First-principles data

We ran HSE06 on TlVF6 in R-3m (on the lattice of TlTaF6) (remark: without LO-TO splitting) and found that its highest optical phonon frequency at Γ is 681 cm⁻¹.
We ran PET-MAD-S 1.6 (machine-learned potential) on Ta2MoLi in P4/mmm and found that its heat of formation is 0.22 eV per atom.
We ran PBEsol on Sr2BiO2 in I4/mmm and found that its mean atomic volume is 22.6 Å3/atom.
When Heusler ZrPd2In is calculated with PBEsol, the D(E) averaged from about 0.2 eV below to about 0.2 eV above E_F is 0.678 states/eV per atom, the mean Fermi velocity ⟨v_F⟩ is 3.928 10⁵ m/s, the polycrystalline shear modulus in the Voigt-Reuss-Hill approximation is 38.08 GPa, the polycrystalline Young's modulus (Hill) is 105.7 GPa, the elastic stiffness coefficient c11 is 178.9 GPa and the elastic stiffness coefficient c12 is 146.7 GPa.
When K2CdBr2Cl2 in C2/m (-2.25% biaxial strain in the (001) plane, other dimensions held) is calculated with PET-OMAD-S (machine-learned potential) (remark: without LO-TO splitting), the highest optical phonon frequency at Γ is 232 cm⁻¹.
We ran PBEsol on FeCo4Ni in P3m1 and found that its compression modulus is 217 GPa.
We ran PBEsol on In2GeTe in I-42d and found that its elastic stiffness coefficient c44 is 25.01 GPa, its ν (Hill average) is 0.302, its polycrystalline longitudinal sound velocity is 3.485 km/s, its isotropic aggregate V_S is 1.855 km/s and its θ_D from elastic constants is 193.9 K.
We ran N12 on ordered Mg0.5Cd0.5S in R-3m and found that its mean atomic volume is 23.6 Å3/atom.
When Sr3InO in Pm-3m is calculated with PBEsol (remark: without LO-TO splitting), the highest optical phonon frequency at Γ is 220 cm⁻¹.
We ran PBEsol on Ba3SeTe2 in P-3m1 and found that its calculated band gap E_g is 1.45 eV.
We ran RS-DDH on ordered Cs0.5Rb0.5LiHgS2 in Cmm2 and found that its calculated band gap E_g is 4.21 eV.
When LaCoNiP2 in I-4m2 (+1% biaxial strain in the (001) plane) is calculated with PBEsol, the mean atomic volume is 15.5 Å3/atom.